DFT results

formula	space group	case	method	remark	result
N at a subsurface interstitial site of Ru(10-10)	-	N coverage 10.1 atoms/nm² (7 per cell), most weakly bound atom at its most stable site 2.15–4.3 Å below the surface, the rest staying adsorbed	rev-vdW-DF2	-	smallest of the three nitrogen vibration frequencies in the rigid-lattice approximation 361 1/cm; N vibrational frequency (second highest of three modes, frozen lattice) 545 1/cm; highest of the three vibrational frequencies of N (host atoms fixed) 558 1/cm
C-type yttrium(III) oxide	-	complex of calcium at the yttrium position and fluorine at the oxygen position, lowest-energy configuration for each charge state	HSEsol	not checked against measurements	algebraically smallest eigenvalue of Pij, the elastic dipole tensor, in the 0 charge state (positive if the crystal expands) 1.7 eV; middle principal value of the elastic dipole tensor Pij at q = 0 (positive = expands the crystal) 2.4 eV; largest principal value of the elastic dipole tensor in charge state 0 (positive for lattice expansion) 2.8 eV
interstitial O near the interface of HfO2/SiO2 on Si(110)	-	1.1 Å into the amorphous SiO2 from interface 1, the upper (110) face of Si against SiO2, bonded to 2 Si at charge 0, bonded to 2 Si at charge -2	HSE06	one site in one model; one charge is only metastable; its rebonding leaves an atom further out short of a bond; the defect moves or rebonds away from this site; this method missed its lab check; includes rebonding	ΔQ (0/-1) 12.9 amu^½ Å
amorphous Ga-Zn-O with Ga:Zn = 2:1	-	O atom (bonded to 2 Ga and 1 Zn; 3.12 Å from the defect) at an O vacancy (charge +2; the missing O was bonded to 2 Ga and 2 Zn; nearest metals Ga at 2.1 Å, Zn at 2.2 Å, Ga at 2.4 Å, Ga at 3.5 Å and Zn at 3.5 Å)	r2SCAN	such values missed their lab check; a learned potential made the glass; includes a lasting rearrangement of the glass	¹⁷O C_Q 5.35 MHz; electric-field-gradient (EFG) asymmetry η 0.56
process CH3C(O)OOH + Ge(GeH3)2(OGeH3)2 → CH3COOH + Ge(GeH3)(OGeH3)3 in the aqueous phase	-	1 M undissociated species in pure water, implicit solvent only	PBE0-D3(BJ)/SMD//B3LYP-D4	checked against only a few measurements	ΔrG(25 °C) -361.9 kJ mol⁻¹
amorphous In-Ga-Zn oxide (In:Ga:Zn = 2:1:1)	-	O atom (bonded to 3 In and 1 Zn; 3.19 Å from the defect) at an O vacancy with one H 3.1 Å away (charge -1; as H on metal; the missing O was bonded to 1 Ga and 2 Zn; the metals nearest to the vacant site are Zn at 1.6 Å, Ga at 1.6 Å, Zn at 2.2 Å, Zn at 2.6 Å and In at 3.3 Å)	r2SCAN	such values missed their lab check; a learned potential made the glass; the structure isn't a minimum in HSE06; it may ionize in a larger cell; metals trap two of the electrons, and in HSE06 such forms are almost never as stable as charge +1	¹⁷O C_Q 4.79 MHz; electric-field-gradient (EFG) asymmetry η 0.40
the gas-phase protolysis PtF6 + CH3SH → Pt(CH3S)F5 + HF	-	-	ωB97M-V//ωB97X-D3(BJ)	this method missed its lab check on transition metals' reaction enthalpies; a species has a lower, rearranged form; strong spin-orbit coupling is left out; a species is a high-lying triplet, not what would really form	ΔHr(T = 298 K) -278.5 kJ mol⁻¹; ΔrG(100 °C, 1 bar) -279.1 kJ mol⁻¹; ΔrG(200 °C, 1 bar) -279.2 kJ mol⁻¹; ΔrG(300 °C, 1 bar) -279.4 kJ mol⁻¹; ΔrG(400 °C, 1 bar) -279.7 kJ mol⁻¹
an O vacancy near the interface of amorphous La2O3 on amorphous HfO2	-	5.7 Å into the amorphous La2O3 from interface 1, at a site bonded to 4 La, Fermi level at the VBM of amorphous La2O3, against O2 molecules	HISS	one site in one model; includes a wider rearrangement of the stack; not converged with the cell's size; not checked against measurements	E^f (q = -2) 16.11 eV
hydroxylated β-Ga2O3(010) (5.8 terminal OH/nm², 5.8 bridging OH/nm²)	-	Ga atom (in CH2Ga; bonded to C, and to 3 O of the surface) of the adsorbed product of the step O-GaMe2* → O-Ga(CH2)* + CH4 (earlier: GaMe3 binds at O-H and loses Me as CH4), adsorbate coverage of 0.73 per nm²	HSE06 ΔSCF on r²SCAN+rVV10 geometries	not checked against measurements; the product may have lower forms	Ga 2p3/2 BE shift vs. Ga with 3 C neighbors in gaseous Me3Ga -0.17 eV
ZnTe	F-43m	interstitial Na at the perfect screw dislocation, Burgers vector 1/2⟨110⟩, line along ⟨110⟩, lowest core structure found, one defect per 17.3 Å of line	dielectric-dependent r²SCAN hybrid on r²SCAN geometries	the same calculation in r2SCAN missed its lab check in Si; the core shifts or is rebuilt, so it depends on the defects' spacing	defect–dislocation interaction energy at defect charge q = +1, with attraction counted as positive 0.63 eV
germanium	P63/mmc, no. 194	hexagonal-diamond structure, in tension along [0001], other stresses relaxed	PBEsol	-	true tensile stress at 15% strain 13.8 GPa; true tensile stress at 17.5% strain 14.0 GPa; true tensile stress at 20% strain 13.6 GPa
CH2C(O)CHC(CH)O* → CH2CCHC(CH)O* + O* on Al/Ru-terminated RuAl(110)	-	-	rev-vdW-DF2	this method missed its lab check	energy barrier for the surface reaction from the adsorbed initial state 0.85 eV
bare Cu(110)	-	ordered monolayer of the thiol C6H6S (R-SH → RS* + ½ H2, R = phenyl), 3.72 molecules per nm², 1 per cell	BEEF-vdW on rev-vdW-DF2 geometries	this kind of calculation missed its lab check; without the metal adatoms that real thiolates bind; such changes were mostly too negative; a thicker slab binds a little more weakly	work function difference (coated minus uncoated) -0.43 eV
Ga vacancy near the interface of an Al2SiO5 layer on a GaN(0001) substrate	-	in GaN, 3.5 Å from interface 1 (GaN (0001), Ga face, against Al2SiO5), 4 N neighbours	HSE06	one site in one model; the defect moves or rebonds away from this site; includes a wider rearrangement of the stack; not converged with the cell's size; an unsure charge correction; this method missed its lab check	+4/+3 trap level above the GaN valence band edge 0.77 eV; (+4/+3) charge transition level below the CBM of GaN 2.44 eV; trap energy ET − EV for the +4/+3 transition, with respect to the a-Al2SiO5 valence band 1.55 eV; separation between the amorphous Al2SiO5 conduction-band edge and the +4/+3 trap level, EC − Et 4.16 eV
vanadium(III) nitride	Fm-3m, no. 225	cleavage along the (110) plane, interlayer spacing 1.45 Å at the cut, mixed V/N termination on both faces	r²SCAN+rVV10 on r²SCAN geometries	not checked against measurements; a lower magnetic state may have been missed; in r2SCAN the structure is unstable, or nearly so, even before it's strained; may depend on the slab's thickness; r2SCAN probably overstates the clean faces' magnetism	ideal work of separation to form two surfaces relaxed with (1×1) periodicity 3.62 J/m2
attack of H3PO4(aq) that breaks the Si–N bond of SiF3-NHSiH3 (a cluster representing silicon nitride)	-	1 extra explicit H2O, 1 M etchant, associative mechanism	ωB97M-V/C-PCM//B3LYP-D4	this method missed its lab check	free energy of the pre-reaction complex with respect to the isolated reactants at 25 °C 25.5 kJ mol⁻¹; relative Gibbs energy of TS1 (Si-O formation, 25 °C, separated reactants taken as zero) 29.7 kJ mol⁻¹; relative Gibbs energy of intermediate 1 (adduct, 25 °C, separated reactants = 0) 10.1 kJ mol⁻¹; relative Gibbs energy of TS2 (hydrogen transfer, 25 °C, separated reactants as zero) 27.1 kJ mol⁻¹; ΔG(IM2) relative to isolated reactants (adduct, T = 25 °C) -7.1 kJ mol⁻¹; relative Gibbs energy of the third transition state (Si-O bond formation, 25 °C, separated reactants = 0) 6.4 kJ mol⁻¹
aqueous [Ti(C5H7O2)(H2O)4]²⁺	-	octahedral, doublet, ligand bound by 2 carbonyl O; ligand, in any protonation state: acetylacetonate	B3LYP-D4/C-PCM with no outer waters	-	largest harmonic vibrational wave number ν̃ 3817 1/cm
O dangling bond (backed by two Hf) with F in place of the O near the interface of amorphous HfO2 on monolayer MoS2	-	1.4 Å from interface 2 on the amorphous HfO2 side	HSE06+D3(BJ)	one site in one model; shallow levels aren't counted	most stable charge state from VBM to CBM of ML MoS2 0.00 e
metathesis reaction Ga(CH3)3 + GeH4 → GaH(CH3)2 + GeH3CH3 in the gas phase	-	-	PBE0-D3(BJ)//ωB97X-D3(BJ)	not checked against measurements	H(TS) − H(separated reactants) at 298 K on the singlet (S = 0) surface 121.2 kJ mol⁻¹
free-standing (101) slab of tetragonal (P42/nmc) ZrO2 with 6 cation layers	-	indexing cell 3.6 Å × 3.6 Å × 5.2 Å, H2O uptake of 2 per 45 Å² per side	r²SCAN+rVV10	not checked against measurements; sensitive to the arrangement of H; the k-mesh can miss a band edge	χ (bulk CBM, two-surface average) 2.39 eV
amorphous In-Ga oxide (In:Ga = 2:1)	-	O atom (bonded to 1 In and 2 Ga at 1.82 to 2.08 Å), defect-free, quenched sample 7	r²SCAN with semicore states	such values missed their lab check; a learned potential made the glass	¹⁷O C_Q 6.01 MHz
amorphous SiO2 of ordinary density, built by bond switching	-	one HCl molecule, at one cell's lowest site, centred 2.74 Å from the nearest atom of the undisturbed glass, closest contact H to O 1.74 Å, at rest	r²SCAN+rVV10	the glass is a bond-switching model	rigid-host harmonic ω_max of the guest 2630 1/cm; ω_harm of the guest (2nd highest mode, fixed host) 570 1/cm; ω_harm of the guest (3rd highest mode, fixed host) 420 1/cm; 4th highest harmonic eigenfrequency of the guest with the glass immobilised 160 1/cm; 5th highest harmonic eigenfrequency of the guest with the glass immobilised 100 1/cm; 6th highest harmonic eigenfrequency of the guest with the glass immobilised 60 1/cm
4H-carborundum	-	complex of vanadium at the silicon position and a hydrogen interstitial, 4H polytype, charge 0, spin 1, on the quasi-cubic site of Si, about Cs symmetry, nucleus: Si with 4 C at 1.84 to 1.89 Å, 3.12 Å from the atom with the most spin, mean of 2 alike	PBEsol on HSE06 geometries	-	local spin population from Voronoi analysis 0.010 electrons
the reaction H2O* → OH* + H* on Rh(211) precovered with 1.7 (MeCp) per nm²	-	1.78 nm² cell	harmonic transition-state theory on RPBE//rev-vdW-DF2	the layer has a lower arrangement that the search missed; counts from the reactant's rearranged layer; any barrier to entering the layer is left out	log10(sr) at 300 °C, with sr the reactive sticking coefficient without blocking by the layer -8.3
acetic acid adsorbed on GaN(0001), with H on three in four of the top Ga atoms	-	coverage 0.95 per nm², reacted: C2H5O2 (with H from the surface, on Ga)	RPBE-D3//r²SCAN+rVV10	not checked against measurements; the slab has an unscreened polarization field; other products may be lower	reactive adsorption energy from the gas (negative if exothermic) -1.45 eV
Al_Sn point defect in unsupported puckered 2D SnS	-	-	r²SCAN+rVV10	not checked against measurements	E_f^0 (fcc Al and α-Sn references) -0.36 eV
amorphous In-Zn-O with In:Zn = 2:1	-	O atom (neighbours In at 2.07 Å (which has 6 O), In at 2.17 Å (6 O), In at 2.18 Å (5 O), In at 2.30 Å (5 O); 3.93 Å from the defect) at an O vacancy holding one H (charge -1; as H on metal; the missing O was bonded to 4 In; nearest metals In at 2.0 Å, In at 2.2 Å, In at 2.3 Å, In at 2.6 Å and Zn at 3.5 Å)	r2SCAN	not checked against measurements; a learned potential made the glass; it may ionize in a larger cell; metals trap two of the electrons, and in HSE06 such forms are almost never as stable as charge +1; without the cell's charged background, about 0.2 eV higher per unit of positive charge; with the core hole its sign may differ	initial-state O 1s core-level shift (CLS) from the mean O binding energy in the defect-free film -0.12 eV; initial-state ΔBE(O 1s) vs. the same atom without the defect -0.54 eV
reaction Ta(NH3)(Cp)* → Ta(NH3)* + (Cp)* on N-terminated ε-TaN(10-11)	-	-	RPBE//rev-vdW-DF2	the barrier may be far too high, as the path may not begin at the reactant's lowest pose; DFT didn't follow the whole path	energy barrier for the surface reaction from the adsorbed initial state 0.90 eV
rutile SnO2	P42/mnm	Hg on Sn's site, charge -1, spin 1/2, about C2h symmetry, nucleus: Sn with 6 O at 1.97 to 2.08 Å, 3.22 Å from the atom with the most spin, mean of 2 alike	PBEsol on HSE06 geometries	the isotropic part lacks core polarization	isotropic ¹¹⁹Sn hyperfine coupling constant A_iso 45.7 MHz; ¹¹⁹Sn dipolar hyperfine coupling T (A∥ = a_iso + 2T) -1.10 MHz
copper dialuminide	I4/mcm, no. 140	Sc in solid solution, element-rich limits at μi = μi(pure element) or where a vacancy formation energy reaches zero, other compounds neglected	PBEsol on r²SCAN geometries	the same calculation in r2SCAN missed its lab check; this route is in doubt	Q (V_Al mechanism, equilibrium, Cu-rich, from the most stable site) 1.75 eV; activation energy for Al-vacancy-mediated diffusion at equilibrium under Al-rich conditions, referenced to the most stable site 2.01 eV
Si (Fd-3m) with Cd on 3.12% of the Si sites (1.5×10²¹ cm⁻³)	-	periodic array of neutral dopants, at the undoped r2SCAN lattice	r2SCAN	-	average relative change in lattice parameter for an unconstrained cell 0.481 %; (Δa/a)/N_dopant 3.11 Å^3
otherwise hydrogen-covered silicon (110) face	-	band of the Si-H stretch of SiH bonded to three Si (4 modes per cell) beside the reacting site before the step SiCl4(g) → SiCl3* + Cl* (at two bonded surface atoms (bare Si and bare Si)), A_cell = 1.3 nm²	PBEsol	-	harmonic vibrational frequency (intensity-weighted average) 2082 1/cm